Simulation summary

compound, space group, system, theory, remark, result
CrCdO6I (11-20) surface, P312, 10.2 Å thick layer, PBEsol, not the ground state, DOS near EF (about ±0.2 eV) 0.242 states/eV per atom; spin polarization near the Fermi level 38.94 %
TaWS3Se, Cm, "ultrathin sheet, 3-layer slab", rVV10, -, DOS near EF (about ±0.2 eV) 0.521 states/eV per atom
Gd2CoAl4Ge2, I4/mmm, -, PBEsol, -, DOS near EF (about ±0.2 eV) 0.342 states/eV per atom; spin polarization near the Fermi level -27.04 %; largest on-site spin moment 6.986 μB
Ag3InGa3 (0001) surface, P6_3/mmc, 11.9 Å thick layer, r²SCAN, doubtful, DOS near EF (about ±0.2 eV) 0.436 states/eV per atom
Ti5AlSb2 (101) surface, I4/mcm, 6.9 Å thick layer, r²SCAN, -, DOS near EF (about ±0.2 eV) 1.146 states/eV per atom
Ta2WS5Se, Cm, -, r2SCAN+D3(BJ), -, DOS near EF (about ±0.2 eV) 0.533 states/eV per atom
Co2NiAl (100) surface, I-4m2, 5.4 Å thick layer, HSE06, -, DOS near EF (about ±0.2 eV) 0.250 states/eV per atom; spin polarization near the Fermi level 10.78 %; largest on-site spin moment 1.816 μB
Ni2Zn2Ge, P-3m1, "(10-10) surface, 13.6 Å film", r2SCAN+rVV10, -, DOS near EF (about ±0.2 eV) 0.441 states/eV per atom
La3Ag2Zn (110) surface, P4/mmm, 10.6 Å thick layer, HSE06, -, DOS near EF (about ±0.2 eV) 0.828 states/eV per atom
Ti4Ru5Sn (110) surface, P4/mmm, 8.7 Å thick layer, vdW-DF-cx, -, DOS near EF (about ±0.2 eV) 0.647 states/eV per atom
Hf2Zr2CN (100) surface, Cmmm, 3.8 Å thick layer, r²SCAN, -, DOS near EF (about ±0.2 eV) 0.928 states/eV per atom
SnTiNb2S8, Cm, "ultrathin sheet, 1L", r2SCAN+D3(BJ), -, DOS near EF (about ±0.2 eV) 0.391 states/eV per atom
WCo3Al2 (110) surface, P4/mmm, 5.8 Å thick layer, PBEsol, -, DOS near EF (about ±0.2 eV) 0.907 states/eV per atom
Zr3O, -, "(11-20) slab, roughly 11 Å in thickness, outermost Zr sites occupied by Hf", MVS, -, DOS near EF (about ±0.2 eV) 0.632 states/eV per atom
ScTiNi (001) surface, Pnma, 11.0 Å thick layer, PBEsol, -, DOS near EF (about ±0.2 eV) 1.136 states/eV per atom
TaW4Mo (11-20) surface, P-3m1, 11.2 Å thick layer, PBEsol, -, DOS near EF (about ±0.2 eV) 0.609 states/eV per atom